## fluorosilicate glass (SiOF) with 7% F (modelled as Si36F8O68), reaction Si-O + NH3 → Si-NH2 + H-O of one molecule with one Si-O bond, at one 1.62 Å bond picked as typical, with the attacked Si bonded to 4 O, and the leaving O to 2 Si at an angle of 141° to the bond
r²SCAN+rVV10 results
remark: barely checked against measurements; the glass is a bond-switching model; probably about 0.2 eV too low, to judge by coupled cluster on molecules
TS energy (relative to the isolated molecule and bare glass): 1.45 eV
energy barrier relative to the most stable pre-reaction complex at the bond: 1.91 eV

## bare Ru(0001) surface, reaction Ru(EtCp)2 → C14H17Ru* + H* (by C-H scission; Ru(EtCp)2 = bis(ethylcyclopentadienyl)ruthenium) at a full inhibitor layer of thiophene (bound by thiophene → C4H4S*; 2.5 per nm²), simulation cell cross-section 1.57 nm²
r²SCAN+rVV10 results
remark: not checked against measurements
transition-state level, with the zero of energy at the separated reactants: 0.00 eV
activation barrier from the adsorbed state: 1.03 eV
transition-state energy difference between the inhibited and uninhibited surfaces (inhibited − uninhibited, each at its best site): 2.29 eV
ΔE_rxn (separated reactants → adsorbed products): -0.11 eV

## wurtzite-structure (B4) CoO(0001) with 5.7 bridging OH per nm², standing in for the native oxide of cobalt, reaction [C5H7O2]* + Ru(tmm)(CO)3 → [C5H7O2]Ru(tmm)(CO)2* + CO (Ru(tmm)(CO)3 = tricarbonyl(trimethylenemethane)ruthenium) at a full inhibitor layer of acetylacetone (enol) (bound by Hacac + OH* → C5H7O2* + H2O; 2.8 per nm²), simulation cell cross-section 1.40 nm²
HSE06-D3(BJ)//r²SCAN+rVV10 results
remark: not checked against measurements; from a constrained structure, not a true saddle; other bonds change too
transition-state level, with the zero of energy at the separated reactants: 4.31 eV
activation barrier from the adsorbed state: 4.84 eV

## SiOₓ glass (x = 1.75, simulated as Si40O70), reaction Si-O + H2O → Si-OH + H-O of one molecule with one Si-O bond, avg. over 3 typical bond sites
rev-vdW-DF2 on r²SCAN+rVV10 geometries results
remark: barely checked against measurements; the glass is a bond-switching model; probably about 0.2 eV too low, to judge by coupled cluster on molecules; a higher saddle may lie on the way; at some sites a higher saddle may lie on the way
TS energy (relative to the isolated molecule and bare glass): 1.33 eV
energy barrier relative to the most stable pre-reaction complex at the bond: 1.76 eV

## hydrogenated amorphous silicon, with 10% H (modelled as H12Si108), reaction Si-H + HF → Si-F + H2 of one molecule with one Si-H bond, at one 1.5 Å bond picked as typical, with the attacked Si bonded to H at 1.50, Si at 2.35, Si at 2.36 and Si at 2.36 Å, and the leaving H to 1 Si
r²SCAN+rVV10 results
remark: barely checked against measurements; a learned potential made the glass; some cells of the glass have a lower form; probably about 0.2 eV too low, to judge by coupled cluster on molecules
TS energy (relative to the isolated molecule and bare glass): 1.34 eV

## amorphous SiO2 with 4.1 OH per nm², reaction O-H* + MoOCl4 → O-MoOCl3* + HCl at a full inhibitor layer of ethanol (bound by EtOH + OH* → C2H5O* + H2O; 3.4 per nm²), less one molecule per cell,, 1.45 nm² cell
ωB97M-V//r²SCAN+rVV10 results
remark: not checked against measurements; an unconfirmed saddle; one patch of a glass that a learned potential made; the slab has a lower form
transition-state level, with the zero of energy at the separated reactants: -0.04 eV
activation barrier from the adsorbed state: 1.02 eV
transition-state energy difference between the inhibited and uninhibited surfaces (inhibited − uninhibited, each at its best site): 0.30 eV

## Y2Si2O7 in non-crystalline form, reaction Y-O + H2O → Y-OH + H-O of one molecule with one Y-O bond, one typical site: 2.31 Å bond, attacked Y with 7 O neighbors, leaving O with 1 Si and 2 Y neighbors, angles to the bond 87° and 127°
rev-vdW-DF2 on r²SCAN+rVV10 geometries results
remark: barely checked against measurements; a learned potential made the glass; other bonds change too; probably about 0.2 eV too low, to judge by coupled cluster on molecules; the search is unsure in glasses with a metal; the highest of 2 saddles; the H passes by way of another atom; the attacked bond doesn't fully break
TS energy (relative to the isolated molecule and bare glass): 0.70 eV

## amorphous Si3N4 surface with 4.3 NH2 nm⁻² and 4.3 NH nm⁻², reaction N-H* + MoCl5 → N-MoCl4* + HCl at a full inhibitor layer of butylamine (bound by BuNH2 → C4H11N*; 1.7 per nm²), less one molecule per cell,, simulation cell cross-section 1.16 nm²
r²SCAN+rVV10 results
remark: not checked against measurements; an unconfirmed saddle; its edge-sharing tetrahedra may be unusually reactive; one patch of a glass that a learned potential made; the slab has a lower form
transition-state level, with the zero of energy at the separated reactants: -1.55 eV
activation barrier from the adsorbed state: 0.36 eV
transition-state energy difference between the inhibited and uninhibited surfaces (inhibited − uninhibited, each at its best site): -0.55 eV

## a-Al2O3 (7.2 OH/nm²), reaction Mo(CO)6 → Mo(CO)5* + CO at a full inhibitor layer of pyridine (bound by pyridine → pyridine*; 0.9 per nm²), simulation cell cross-section 1.11 nm²
rev-vdW-DF2//r²SCAN+rVV10 results
remark: not checked against measurements; one patch of a glass that a learned potential made; the slab has a lower form
transition-state level, with the zero of energy at the separated reactants: 0.31 eV
activation barrier from the adsorbed state: 1.01 eV
ΔE_rxn (separated reactants → adsorbed products): -0.24 eV
reaction energy from the separated reactants to the separated products: 0.05 eV

## bare W(110) surface, reaction [C8H20NSi]* + HfCp(NMe2)3 → NMe2* + [C8H20NSi]Hf(C5H5)(NMe2)2* (HfCp(NMe2)3 = (cyclopentadienyl)tris(dimethylamido)hafnium) at a full inhibitor layer of butyl(dimethylamino)dimethylsilane (bound by SiMe2(nBu)(NMe2) → SiC8H20N* + ½ H2; 2.0 per nm²), less one molecule per cell,, simulation cell cross-section 1.48 nm²
r²SCAN+rVV10 results
remark: not checked against measurements
transition-state level, with the zero of energy at the separated reactants: 1.49 eV
activation barrier from the adsorbed state: 2.47 eV
ΔE_rxn (separated reactants → adsorbed products): -0.51 eV

## hydroxylated (-111) surface of monoclinic ZrO2, with 4.5 bridging OH groups per nm², reaction O-H* + Ru(EtCp)2 → O-Ru(EtCp)* + EtCpH (Ru(EtCp)2 = bis(ethylcyclopentadienyl)ruthenium) at a full inhibitor layer of acetylacetone (enol) (bound by Hacac + OH* → C5H7O2* + H2O; 3.0 per nm²), simulation cell cross-section 1.33 nm²
optB88-vdW//r²SCAN+rVV10 results
remark: not checked against measurements; from a constrained structure, not a true saddle
transition-state level, with the zero of energy at the separated reactants: 4.54 eV
activation barrier from the adsorbed state: 5.42 eV
transition-state energy difference between the inhibited and uninhibited surfaces (inhibited − uninhibited, each at its best site): 4.01 eV

## bare Mo(110) surface, reaction [C4H9S]* + SiH3(NiPr2) → NiPr2* + [C4H9S]SiH3 (SiH3(NiPr2) = (diisopropylamino)silane) at a full inhibitor layer of butanethiol (bound by BuSH → C4H9S* + ½ H2; 5.9 per nm²), less one molecule per cell,, simulation cell cross-section 1.54 nm²
rev-vdW-DF2//r²SCAN+rVV10 results
remark: not checked against measurements; from a constrained structure, not a true saddle
transition-state level, with the zero of energy at the separated reactants: 3.71 eV
activation barrier from the adsorbed state: 4.14 eV

## borophosphosilicate glass with three B and two P to 14 Si (modelled as Si28B6P4O75), reaction P-O + HF → P-F + H-O of one molecule with one P-O bond, at one 1.57 Å bond picked for a low transition state and for a low product, with the attacked P bonded to 4 O, and the leaving O to 1 P and 1 Si at an angle of 151° to the bond
rev-vdW-DF2 on r²SCAN+rVV10 geometries results
remark: barely checked against measurements; the glass is a bond-switching model; other bonds change too; probably about 0.2 eV too low, to judge by coupled cluster on molecules; the highest of 2 saddles; the H passes by way of another atom; a higher saddle may lie on the way
TS energy (relative to the isolated molecule and bare glass): 0.40 eV
energy barrier relative to the most stable pre-reaction complex at the bond: 0.99 eV

## a-InGaZnO4 (6.9 OH/nm²), reaction O-H* + Ru(EtCp)2 → O-Ru(EtCp)* + EtCpH (Ru(EtCp)2 = bis(ethylcyclopentadienyl)ruthenium) at a full inhibitor layer of butanethiol (bound by BuSH + OH* → C4H9S* + H2O; 5.2 per nm²), less one molecule per cell,, simulation cell cross-section 1.16 nm²
HSE06-D3(BJ)//r²SCAN+rVV10 results
remark: not checked against measurements; a higher saddle may lie on the way; a lower path may exist; a spectator ligand has slipped on or left its metal; one patch of a glass that a learned potential made; the reference layer relaxed to a lower form; the slab has a lower form
transition-state level, with the zero of energy at the separated reactants: 3.99 eV
activation barrier from the adsorbed state: 4.73 eV
transition-state energy difference between the inhibited and uninhibited surfaces (inhibited − uninhibited, each at its best site): 3.27 eV

## a-TiO2 (4.1 OH/nm²), reaction O-[C4H12NSi]* + HfCl4 → O-HfCl3* + [C4H12NSi]Cl* at a full inhibitor layer of bis(dimethylamino)dimethylsilane (bound by SiMe2(NMe2)2 + H* → SiC4H12N* + C2H7N; 2.0 per nm²), less one molecule per cell,, simulation cell cross-section 1.46 nm²
optB88-vdW//r²SCAN+rVV10 results
remark: not checked against measurements; a higher saddle may lie on the way; one patch of a glass that a learned potential made
transition-state level, with the zero of energy at the separated reactants: -0.28 eV
activation barrier from the adsorbed state: 1.54 eV

## bare (100) face of TiN, reaction [C2H3O2]* + Mo(PhEt)2 → [C2H3O2]Mo(PhEt)* + PhEt (Mo(PhEt)2 = bis(ethylbenzene)molybdenum) at a full inhibitor layer of acetic acid (bound by AcOH → C2H3O2* + ½ H2; 5.6 per nm²), less one molecule per cell,, simulation cell cross-section 1.78 nm²
rev-vdW-DF2//r²SCAN+rVV10 results
remark: not checked against measurements; from a constrained structure, not a true saddle
transition-state level, with the zero of energy at the separated reactants: 2.61 eV
activation barrier from the adsorbed state: 3.45 eV